Computed values

crystal	symmetry	method	E − E(Pmn21 ordering) [meV per atom]
Sn2SSe	P21/m	GGA-PBEsol	-0.021